DFT results

M'-type yttrium tantalate by DFT-PBEsol => mean distance from Y to its 8 nearest neighbours 2.354 Å